With HSE06, we obtain for Sn2GeSi5 [Cmm2] an aggregate compressional wave velocity V$_P$ of 6.085 km/s, a polycrystalline transverse sound velocity of 3.629 km/s and a Debye temperature Θ$_D$ from the average sound velocity of 416.4 K. With PET-OMat-S (machine-learned potential), we obtain for Al$_3$Ru [#164] a heat of formation of -0.22 eV/atom. Calculations on CsCl-type GaRu with r2SCAN yield a density of states N(E) averaged over approximately E$_F$ ± 0.4 eV of 0.807 states/eV per atom, a Hill-averaged shear modulus G$_H$ of 104.4 GPa, an isotropic Young's modulus in the Voigt–Reuss–Hill (VRH) scheme of 271.7 GPa, an elastic stiffness coefficient c$_{11}$ of 334.6 GPa, an elastic stiffness coefficient c$_{12}$ of 174.3 GPa and an elastic stiffness coefficient c$_{44}$ of 124.7 GPa. Calculations on PtRuO$_4$ [#65] (at 4 GPa) with PBEsol yield a wavenumber of the lowest-lying optical phonon at the Brillouin zone centre (negative if imaginary) of 72.48 1/cm. With HSE06, we obtain for Ru$_2$Ta [#187] a density of states N(E) averaged over approximately E$_F$ ± 0.2 eV of 0.703 states/eV per atom. Calculations on AlB2-type YB$_2$ with rev-vdW-DF2 yield a heat of formation of -0.64 eV/atom. Calculations on ZnCuYMg [#216] (on the lattice of MgScCuZn) with r2SCAN (remark: without LO-TO splitting) yield a maximum zone-center phonon frequency (no LO-TO splitting) of 276 1/cm. With r2SCAN, we obtain for Hf$_2$YN$_3$ [#139] a volume per atom of 12.5 Å³ per atom.